DFT results

RPBE gives CF on clean RuAl(110) (intact molecule, surface coverage 1.00 nm^-2) (remark: the same calculation in r2SCAN+rVV10 missed its lab check; at best metastable, as a reacted form is lower in r2SCAN+rVV10) an adsorption energy, defined as E(adsorbate/surface) − E(surface) − E(free adsorbate) of -4.72 eV.
RPA@PBEsol//r²SCAN+rVV10 gives the MoF6/monoclinic HfO2(-111) adsorption system, bare surface (intact molecule, surface coverage 0.76 nm^-2) (remark: not checked against measurements; at best metastable, as a reacted form is lower in r2SCAN+rVV10) an adsorption energy, defined as E(adsorbate/surface) − E(surface) − E(free adsorbate) of -2.50 eV.
RPA+rSE@PBEsol//r²SCAN+rVV10 gives MeNH2 adsorbed on α-quartz SiO2(0001) with 9.7 geminal silanols per nm² (intact molecule, surface coverage 0.70 nm^-2) (remark: the same calculation in CCSD(T)-corrected RPA+rSE missed its lab check) an adsorption energy, defined as E(adsorbate/surface) − E(surface) − E(free adsorbate) of -0.66 eV.
rev-vdW-DF2//r²SCAN+rVV10 gives pyridine adsorbed on Si(111), with one H on each top Si atom (intact molecule, surface coverage 0.87 nm^-2) (remark: not checked against measurements) an adsorption energy, defined as E(adsorbate/surface) − E(surface) − E(free adsorbate) of -0.31 eV.
HSE06-D3//r²SCAN+rVV10 gives Ti(NMe2)4 adsorbed on a free monolayer of WSe2 (intact molecule, surface coverage 0.66 nm^-2) (remark: not checked against measurements) an adsorption energy, defined as E(adsorbate/surface) − E(surface) − E(free adsorbate) of -1.07 eV.
RPBE//rev-vdW-DF2 gives SiF3I adsorbed on the Si-terminated NiSi2(111) surface (remark: the same calculation in rev-vdW-DF2 missed its lab check) an energy of adsorption (negative = exothermic) of 0.16 eV and an E_f (vs. HF(g), SiH4(g), HI(g), H2(g)) of -3.82 eV.
rev-vdW-DF2 predicts that AlCl3* on Mo(321) (remark: this method missed its lab check; some starts fell apart, so it may be short-lived) has an energy of adsorption (negative = exothermic) of -3.52 eV and a formation energy w.r.t. Al(s) + HCl(g) + H2(g) of -6.53 eV.
HSE06-D3//r²SCAN+rVV10 predicts that O2 adsorption on fluorinated bixbyite Y2O3(111), bridging F coverage 3.1 nm⁻² (intact molecule, surface coverage 0.52 nm^-2) (remark: not checked against measurements) has an adsorption energy, defined as E(adsorbate/surface) − E(surface) − E(free adsorbate) of -0.17 eV.
RPBE//rev-vdW-DF2 gives SiI(CH3)3 adsorbed on Cu(111) (remark: the same calculation in rev-vdW-DF2 missed its lab check) an energy of adsorption (negative = exothermic) of 0.25 eV and an E_f (vs. CH4(g), SiH4(g), HI(g), H2(g)) of 0.46 eV.
rev-vdW-DF2//r²SCAN+rVV10 gives O2 on fluorinated α-Al2O3(0001) with 15.3 bridging F/nm² (intact molecule, surface coverage 0.73 nm^-2) (remark: not checked against measurements) an adsorption energy, defined as E(adsorbate/surface) − E(surface) − E(free adsorbate) of -0.08 eV.
RPBE-D3//r²SCAN+rVV10 predicts that β-phase Si3N4(0001) with 6.0 OH and 6.0 NH per square nanometre and SF6 adsorbed on it (intact molecule, surface coverage 0.67 nm^-2) (remark: not checked against measurements; the surface is metastable, as it has a lower form) has an adsorption energy, defined as E(adsorbate/surface) − E(surface) − E(free adsorbate) of -0.19 eV.
HSE06-D3//r²SCAN+rVV10 predicts that pyridine adsorbed on bare Si0.5Ge0.5(100), with buckled dimers (p(2×2)) (intact molecule, surface coverage 0.82 nm^-2) (remark: the same calculation in r2SCAN+rVV10 missed its lab check; one random arrangement of the alloy) has an adsorption energy, defined as E(adsorbate/surface) − E(surface) − E(free adsorbate) of -1.98 eV.
vdW-DF2 predicts that SiH2(NMe2)2 adsorbed on Ir(111), with a quarter layer of O in fcc hollows (2×2) (intact molecule, surface coverage 0.98 nm^-2) (remark: not checked against measurements; at best metastable, as a reacted form is lower in r2SCAN+rVV10) has an adsorption energy, defined as E(adsorbate/surface) − E(surface) − E(free adsorbate) of -1.19 eV.
rev-vdW-DF2 gives atomic O adsorbed on bare IrO2(110) (coverage 0.83 per nm²) (remark: the same calculation in r2SCAN+rVV10 missed its lab check; the thin slab distorts) an adsorption energy, defined as E(adsorbate/surface) − E(surface) − E(free adsorbate) of -4.32 eV and an Ead referenced to 0.5 O2 of -1.23 eV.
RPBE//rev-vdW-DF2 predicts that Hacac adsorbed on Al/Co-terminated CoAl(110) (Hacac: acetylacetone (enol)) (remark: the same calculation in rev-vdW-DF2 missed its lab check) has an energy of adsorption (negative = exothermic) of 0.30 eV and a ΔE_form with CH4, H2O and H2 gases as the energy reference of 6.42 eV.
rev-vdW-DF2 predicts that O2 adsorbed on Rh(111) precovered with 9.9 O per nm² (1.01 nm² cell) (remark: this method missed its lab check on clean surfaces; the layer rearranges into a higher form than its reference, and a lower one may exist; the search may have missed a lower arrangement of the layer) has an energy of adsorption (negative = exothermic) of -0.42 eV.